Computed values

1. YZnGe (space group P63/mmc): r2SCAN volume 20 Å^3/atom
2. LaSiAs3 (space group Pna21): r2SCAN mean Bader atomic volume of lanthanum 22.4 Å3, mean Bader atomic volume of silicon 12.6 Å3, mean Bader atomic volume of arsenic 29.0 Å3
3. IrS8Ti4 (space group C2/m, monoclinic): r2SCAN absorptive part ε2 of the interband dielectric function averaged from 800 to 2500 nm 17
4. AgBSe2 (space group Cm): r²SCAN+rVV10 conduction-band effective mass 0.27 m0
5. CH6N2OS (space group P21/c, monoclinic): r²SCAN+rVV10 shifted to the HSE06 gap refractive index for 589 nm light polarised parallel to the b-axis 1.69, 589 nm refractive index for polarization 4° off the c-axis 1.79, refractive index nearly perpendicular to (100) at a wavelength of 589 nm 1.85
6. AgAuBaGa2 (space group Imm2, orthorhombic): r2SCAN 450 nm reflectance 58 %, 550 nm reflectance 63 %, 633 nm reflectance 68 %, 650 nm reflectance 67 %
7. AlB3Co10 (space group Fm-3m, cubic): r2SCAN mean Bader atomic volume of cobalt 11.1 Å3, mean Bader atomic volume of aluminum 5.7 Å3, mean Bader atomic volume of boron 7.4 Å3
8. Hf4Rh7Si6 (space group Im-3m, cubic): r2SCAN interband part of Im ε(ω) at a photon energy of 3 eV 18, interband part of Im ε(ω) at a photon energy of 5 eV 13
9. CsHgLaTe3 (space group Cmcm, orthorhombic): r²SCAN+rVV10 average Bader charge of Cs 0.78 e, average Bader charge of La 1.75 e, average Bader charge of Hg 0.02 e, average Bader charge of Te -0.85 e
10. TiNb7 (space group I4/mmm): r2SCAN (remark: metallic, and in good metals electrons carry most of the heat) K/μ 8.51, speed of sound (longitudinal) 4.85 km/s, vt 1.55 km/s, mean sound velocity vm 1.76 km/s, Debye characteristic temperature 200 K, minimum lattice contribution to the thermal conductivity 0.65 W/m·K
11. LaYS2 (space group R-3m): r2SCAN bulk modulus 91 GPa
12. Ag5F4O (space group I4/m, tetragonal): r2SCAN NN Ag–O separation 2.24 angstrom, NN Ag–F separation 2.28 angstrom
13. NbNi7Pt4 (space group P-1, triclinic): r2SCAN main component Vzz of the EFG tensor at Nb 5.54 ×10²¹ V/m², electric field gradient asymmetry η at the niobium nucleus 0.95, size of the Nb NMR quadrupolar coupling CQ 42.9 MHz, highest Nb NQR frequency 6.60 MHz
14. CuPd6Y (space group P4/mmm, tetragonal): r2SCAN volume 16 Å^3/atom
15. CuAl2Si2O7F2 (space group Pnma): r²SCAN+U O 2p electron count per atom (filled states) 5.2, band center ε_2p − E_VBM of occupied O states -3.00 eV, F 2p electron count per atom (filled states) 5.7, band center ε_2p − E_VBM of occupied F states -4.07 eV
16. Au2BaMg3 (space group P6/mmm, hexagonal): r2SCAN Ba 5p electron count per atom (filled states) 6.0, Ba 5p-band center vs. EF (occupied states) -13.81 eV, Au 5d electron count per atom (filled states) 9.8, Au 5d-band center vs. EF (occupied states) -4.85 eV
17. C2GeV4 (space group R-3m, rhombohedral): r2SCAN spectral width of the hyperbolic regime 0.00 eV, absorptive part ε2 of the interband dielectric function averaged from 800 to 2500 nm 39
18. NbNiIrGa (space group I-4m2): r2SCAN ρλ along the worst axis 66.6 ×10⁻¹⁶ Ω m², charge-current spin polarization Pj 45 %
19. Ba4LuO12Re2 (space group R-3m, rhombohedral): r2SCAN mean Re spin magnetic moment including the spin polarization it induces 0.49 Bohr magnetons
20. Ca2Sb (space group P4/nmm, tetragonal): r²SCAN+rVV10 ρλ along the worst axis 142 ×10⁻¹⁶ Ω m², charge-current spin polarization Pj 89 %
21. As2Br6Cl3K3 (space group P-3m1, trigonal): r²SCAN+rVV10 average Bader charge of K 0.89 e, average Bader charge of As 1.13 e, average Bader charge of Br -0.49 e, average Bader charge of Cl -0.67 e
22. Ca3Pd2Pt (space group Cmmm): r2SCAN DOS at EF 0.30 per eV per atom
23. H8LiNO8P2 (space group P21/c, monoclinic): r²SCAN+rVV10 H 1s electron count per atom (filled states) 0.4, band center ε_1s − E_VBM of occupied H states -6.80 eV
24. AgMg4Zn3 (space group R-3m, rhombohedral): r2SCAN E_form -0.1 eV/atom
25. CuS3SrY (space group Pnma, orthorhombic): r²SCAN shifted to the HSE06 gap n∞ 2.40, high-frequency dielectric constant 5.78, n at 589 nm 2.55, Δn(λ → ∞) 0.077, Δn at 589 nm 0.084, direct absorption edge (α = 1 μm⁻¹) 2.87 eV
26. SmRu2P2 (space group I4/mmm): r2SCAN DOS at EF 0.41 per eV per atom
27. BaCuScTeSe2 (space group Cmcm): HSE06 computed band gap 1.1 eV
28. F7HK3NbO (space group C2/c, monoclinic): r2SCAN main component Vzz of the EFG tensor at Nb -15.5 ×10²¹ V/m², electric field gradient asymmetry η at the niobium nucleus 0.13, size of the Nb NMR quadrupolar coupling CQ 120 MHz, highest Nb NQR frequency 19.9 MHz, main component Vzz of the EFG tensor at O -5.45 ×10²¹ V/m², electric field gradient asymmetry η at the oxygen nucleus 0.05
29. PdRhZr2 (space group Pmc21, orthorhombic): r2SCAN DOS at EF 0.74 per eV per atom
30. BCo2IrSc (space group P4/mmm, tetragonal): r2SCAN bare Drude plasma energy 2.96 eV, smallest principal value of unscreened ħω_p 2.50 eV, first (lowest) plasmon energy 15.28 eV, fraction of incident sunlight absorbed by an opaque specimen 49 %, luminous transmittance of a 10 nm thick film 22 %, spectral width of the hyperbolic regime 0.00 eV
31. YRh4O8 (space group R-3m): r2SCAN colour parameter L* 56, CIELAB a* -3, CIELAB b* -5, chroma C* 6
32. Sr3Cu4Zn2 (space group C2/m): r2SCAN intraband plasma frequency 3.93 eV, Fermi-surface rms average of vF 4.86 ×10⁵ m/s, resistivity–mean free path product (ρλ) 17.0 ×10⁻¹⁶ Ω m², ħω_p,min 2.50 eV, largest principal plasma frequency 4.70 eV, ρ × λ (best axis) 12.8 ×10⁻¹⁶ Ω m²